## Au3InPd2 (space group Fddd)
r²SCAN results
imaginary part of the interband dielectric function at 3 eV: 9.0
imaginary part of the interband dielectric function at 5 eV: 5.6

## CaCo2Mn4O12 (space group P1)
r2SCAN+U+rVV10 results
formation energy: -1.8 eV/atom

## Ga10NiY3 (space group Pmmm)
r²SCAN results
mean imaginary part of the interband dielectric function from 800 to 2500 nm: 32

## Mg5Zn6 (space group Cmmm)
r²SCAN results
unscreened Drude plasma frequency ħω_p: 6.82 eV
minimum Drude plasma frequency over polarization directions: 5.50 eV
energy of the lowest-lying plasmon: 11.76 eV
plasmonic quality factor −ε_1/ε_2 at 633 nm: 0.69
solar absorptance of an opaque sample: 20 %
daylight transmittance of a 10 nm film: 11 %

## C13H14O5 (space group P21)
r2SCAN+rVV10 results
formation energy relative to the convex hull: 249 meV/atom
cohesive energy per atom: 4.89 eV/atom
density ρ: 1.54 g/cc

## CoFeHfSc (space group P4mm)
r²SCAN results
C_abs/V of a small sphere in water (400–700 nm): 11 μm²/μm³
C_abs/V of a small sphere in water (700–1350 nm): 4.6 μm²/μm³

## NaS2Sb (space group C2/m)
r²SCAN results
formation energy: -0.8 eV/atom

## AtBaNiO6 (space group C2)
r2SCAN+U results
net magnetization: 0.1 μ_B/atom